crystal	space group	method	result
POF	Pna21	r2SCAN+D3(BJ)	crystallographic density D_x 2.251 g cm⁻³; average nearest-neighbor distance 1.593 Å; lattice parameter a 4.995 Å; unit-cell parameter c 4.266 Å; ⟨d_NN⟩ (P site, 3-fold coordination) 1.619 Å
PbMnSr2Te4	P2/m	PET-OMat-S (machine-learned potential)	E_form -0.9 eV atom⁻¹